Simulation summary

At the PBEsol ΔSCF on r2SCAN+rVV10 geometries level, an F atom (bonded to Cl; accepting an H bond from N; one of 3 alike) of intact adsorbed ClF3 on a-Si3N4 with 4.3 NH2/nm² and 4.3 NH/nm² (coverage 0.86 × 10¹⁴ cm⁻²) (remark: not checked against measurements; one small patch, and a learned potential made the glass; the surface is metastable, as it has a lower form; at best metastable, as a reacted form is lower; less sure, as electrons probably drifted into a level that the hole pulls down) shows a F 1s core-level shift vs. the mean of the 3 F atoms bonded to Cl in gas-phase ClF3 of -4.85 eV.
According to PBEsol ΔSCF on r2SCAN+rVV10 geometries, an F atom (bonded to 3 In of the surface) of reacted WF6 (split into F5W (on In and O) and F (on In)) on bare (111) slab of bixbyite-phase In2O3 (coverage 0.56 × 10¹⁴ cm⁻²) (remark: not checked against measurements; other products may be lower) has a F 1s XPS chemical shift referenced to the F atom bonded to W in the free WF6 molecule of -3.76 eV.